DFT results

Formula; Space group; System; Functional; Result
magnesium indium telluride (MgIn2Te4); I-4, No. 82; (1 0 1) surface; r²SCAN+rVV10; specific surface energy 0.48 J m⁻²
In2MoO6; P4_2/mnm, No. 136; (1 0 0) surface; DFT-r2SCAN; specific surface energy 0.87 J m⁻²
bismuth scandate (BiScO3); C2/c, No. 15; -; DFT-r2SCAN; bulk modulus B0 97 GPa
tetravanadium heptoxide (V4O7); P-1, No. 2; (1 2 0) surface; DFT-r2SCAN; work function Φ 4.68 eV